Computed values

thermal ALD of W on W(110) using WCl5 and CH3OH (doses: 10 Pa for 2 s then 100 Pa for 10 s, with 5 s purges) was studied in a mean-field microkinetic model on rev-vdW-DF2 (worse than guessing on published processes) (remark: this model missed its lab check; saturation is unsure, as dense layers rebuild the surface; no growth of W; that may be false, as this functional puts deposition too far uphill), where its net W deposition per ALD cycle at 100 °C equals 0.00 atoms/nm² and its net W deposition per ALD cycle at 300 °C equals 0.00 atoms/nm².